Calculated properties

HISS run on monoclinic Sc2NO (001) (C2/c, no. 15), 4.4 Å thick (remark: doubtful: it includes the strain energy of another functional's geometry) finished: surface energy γ = 1.40 J m⁻²
DFT-HSE06 run on cubic W3Ag (Pm-3m, no. 221) finished: DOS near E_F (about ±0.4 eV) = 0.439 states/eV per atom
r2SCAN+rVV10+SOC run on monoclinic K2Li2HfSe4 (010) (C2/m, no. 12), 8.0 Å thick (remark: doubtful: it includes the strain energy of another functional's geometry) finished: surface energy γ = 0.54 J m⁻²
r2SCAN0 run on Li2MgSi (F-43m), neutral Li vacancy (next to 4 Li and 4 Mg), 64-atom cell finished: highest spin magnetic moment among all atomic sites = 0.066 μ_B
PET-OMat-S (machine-learned potential) run on AgZnInTe3 (Cm) (remark: without LO-TO splitting) finished: highest phonon wavenumber at q = 0 (without LO–TO splitting) = 174 cm⁻¹
DFT-HSE06 run on delafossite PtCoO2, substitutional tellurium on the cobalt site, substituted fraction x = 1/7 (remark: doubtful: it includes the strain energy of another functional's geometry) finished: energy of substitution = 6.21 eV
r2SCAN+SOC run on orthorhombic Pt2B (010) (Fddd, no. 70), 10.7 Å thick finished: E_vac − E_F = 5.38 eV
DFT-PBEsol run on monoclinic BaW2O6 (C2/m, no. 12), substitutional vanadium on the tungsten site, substituted fraction x = 1/8 finished: DOS near E_F (about ±0.4 eV) = 0.262 states/eV per atom, spin polarisation near the Fermi level = 18.05 %, total magnetic moment per cell = 0.916 μ_B, highest spin magnetic moment among all atomic sites = 0.618 μ_B
DFT-r2SCAN run on BaCaCdAs2 (Cmc21), La substituting for Ba, 1 in 6 (remark: doubtful) finished: energy of substitution = 0.66 eV
BEEF-vdW run on TiPt9Pd2 (P4/mmm) finished: DOS near E_F (about ±0.4 eV) = 1.142 states/eV per atom
DD-PBE0 run on LiScAuAl (F-43m) finished: computed largest eigenvalue gap in the neighborhood of the Fermi level = 0.528 eV, computed electronic gap between occupied and empty levels = 0.528 eV
DFT-PBEsol run on orthorhombic GaB2P3 (100) (Imm2, no. 44), 5.1 Å thick finished: E_vac − E_F = 5.61 eV
DFT (LDA) run on rhombohedral Ca4RhAg3 (10-10) (R-3m, no. 166), 5.8 Å thick (remark: doubtful: it includes the strain energy of another functional's geometry) finished: surface energy γ = 1.03 J m⁻²
DFT-r2SCAN run on InGa5TeSe5, 2D sheet (remark: doubtful) finished: ionization potential = 5.87 eV
WC run on tetragonal Fe3CoPt4 (110) (P4/mmm, no. 123), 9.5 Å thick finished: E_vac − E_F = 4.71 eV
HSE06+D3 run on monoclinic BiSb3S2Te4 (Pm, no. 6), 2D sheet, N = 2 layers (remark: doubtful) finished: E_vac − E_CBM = 4.17 eV
SevenNet-l3i5 (machine-learned potential) run on monoclinic FeCoPt2 (010) (Cm, no. 8), 4.0 Å thick finished: surface energy γ = 1.91 J m⁻²
HSE12s run on CaScPt2Ga2 (P-3m1), (11-20) surface, 8.7 Å film finished: E_vac − E_F = 3.83 eV
DFT-HSE06 run on tetragonal Sr2AgZn (110) (P4/mmm, no. 123), 5.4 Å thick finished: DOS near E_F (about ±0.2 eV) = 0.830 states/eV per atom
DFT-PBEsol run on orthorhombic Ba5Zn4Cd2 (Amm2, no. 38) finished: mean atomic volume = 30.7 Å³/atom
DFT (LDA) run on cubic perovskite BaZrO3 finished: incompressibility = 175 GPa
SevenNet-l3i5 (machine-learned potential) run on tetragonal GeS2 (I-42d, no. 122), substitutional iridium on the germanium site, substituted fraction x = 1/10 finished: energy of substitution = 1.50 eV
DFT-r2SCAN run on Ba4PdSeI2 (P2/m), neutral Se-on-Pd antisite, 32-atom cell, from the pure elements finished: formation energy = -3.46 eV
PET-OMat-S+D3(BJ) (machine-learned potential) run on orthorhombic Hg3STe2 (Cmc2_1, no. 36) finished: enthalpy of formation = -0.12 eV/atom
SG4 run on trigonal SrLaCu2As2 (11-20) (P-3m1, no. 164), 6.2 Å thick finished: E_vac − E_F = 3.05 eV
HSE06+D3(BJ) run on monoclinic ordered BiSbSe1.5Te1.5 (C2/m, no. 12), neutral interstitial fluorine, 30 atoms/cell finished: computed largest eigenvalue gap in the neighborhood of the Fermi level = 0.708 eV, computed electronic gap between occupied and empty levels = 0.000 eV
r2SCAN+rVV10 run on chalcopyrite CuInTe2, substitutional manganese on the indium site, 25% Mn-doped (remark: doubtful: the moment doesn't fit the electron count, so bands are partly filled on this k-mesh) finished: total magnetic moment per cell = 4.11 μ_B, highest spin magnetic moment among all atomic sites = 4.264 μ_B
MACE-MPA-0+D3(BJ) (machine-learned potential) run on cubic ZrS2 (Fd-3m, no. 227) finished: mean atomic volume = 22.9 Å³/atom
PET-OMAD-S (machine-learned potential) run on hexagonal Sc3Pd2PtSn3 (P-6, no. 174) finished: enthalpy of formation = -0.97 eV/atom
DFT-PBEsol run on cubic HoOH (F-43m, no. 216) (remark: doubtful) finished: elastic stiffness coefficient c11 = 200.2 GPa, elastic stiffness coefficient c12 = 37.04 GPa, polycrystalline Poisson's ratio ν (Hill average) = 0.170
BEEF-vdW run on monoclinic Ti6C5F (C2/m, no. 12), substitutional oxygen on the carbon site (site 2 of 3), substituted fraction x = 1/20 (remark: doubtful: it includes the strain energy of another functional's geometry) finished: energy of substitution = -3.37 eV
DFT-HSE06 run on chalcopyrite CuGaS2 (I-42d, no. 122), substitutional tin on the gallium site, substituted fraction x = 1/8 (remark: doubtful) finished: computed largest eigenvalue gap in the neighborhood of the Fermi level = 0.707 eV, total magnetic moment per cell = 0.500 μ_B, highest spin magnetic moment among all atomic sites = 0.106 μ_B; vs lab value: undoped CuGaS2 (I-42d): band gap = 2.33 eV